DFT results

Compound	Symmetry	Functional	Formation energy from the elements [eV per atom]
EuPdGa3	Cmcm	DFT-r2SCAN	-0.7